Simulation summary

bare TiN(100), reaction Mo(C6H6)2 → C12H11Mo* + H* (by C-H scission, on the surface's metal atoms), 1.16 nm² cell / optB88-vdW//r²SCAN+rVV10 (remark: r2SCAN+rVV10 missed its lab check on barriers; a structure isn't fully relaxed) / TS energy relative to separated reactants: 0.31 eV
a-SiO2 slab carrying 1.4 free OH per nm² of surface, etch step (*O)2SiF2 + HF(g) + HF(g) → (*O)SiF3 + *OH + HF(g) (HF breaking the Si-O back bond, with a second HF as the proton's relay; once the site has reacted with 1 HF), at the Si that starts bonded to F at 1.58, F at 1.58, O at 1.59 and O at 1.60 Å, whose 1.60 Å bond breaks, 1.45 nm² cell / HSE06-D3(BJ)//r²SCAN+rVV10 with a CCSD(T) cluster correction (remark: r2SCAN+rVV10 missed its lab check on barriers; one patch of a glass that a learned potential made; one site of one small amorphous model; the surface is metastable, as it has a lower form) / barrier height relative to the separated reactants: 0.09 eV / activation energy of the reverse reaction starting from the adsorbed products: 0.87 eV
clean (110) facet of Mo, reaction [C4H7O]* + Mo(cht)(CO)3 → [C4H7O]Mo(cht)(CO)2* + CO (Mo(cht)(CO)3 = tricarbonyl(cycloheptatriene)molybdenum) at a full inhibitor layer of butanal (bound by butanal → C4H7O* + ½ H2; 5.9 per nm²), 1.54 nm² cell / r²SCAN+rVV10 (remark: not checked against measurements; from a constrained structure, not a true saddle) / TS energy relative to separated reactants: 3.49 eV / ΔE‡ (from the adsorbed state): 4.08 eV
clean (0001) facet of Ru, reaction Hf(NMe2)4 → C8H23HfN4* + H* (by C-H scission; Hf(NMe2)4 = tetrakis(dimethylamido)hafnium) at a full inhibitor layer of acetic acid (bound by AcOH → C2H3O2* + ½ H2; 7.6 per nm²), 1.57 nm² cell / r²SCAN+rVV10 (remark: not checked against measurements; a higher saddle may lie on the way; the inhibitors move aside, over an unknown barrier) / TS energy relative to separated reactants: 2.15 eV / ΔE‡ (from the adsorbed state): 2.73 eV / change in transition-state energy due to the inhibitor (inhibited − uninhibited, most favorable site on each): 5.72 eV